Calculations on CuCo₃Ni₂ (space group Amm2) with PBEsol yield a magnetic moment of 1.0 μB/atom.

Calculations on Rh2Au (space group P-3m1) with LDA yield a density of states within about 0.2 eV of the Fermi level of 1.377 states/eV per atom and a mean Fermi velocity of 3.436 10⁵ m/s.